DFT results

Calculations on (HF)3(NF3) (P1) (element: N) with BSE on r2SCAN yield a depth of the N K edge's first peak under the conduction band by the Bethe-Salpeter equation of 9.7 eV and a linear dichroism of the N K edge of 20.256 Mb.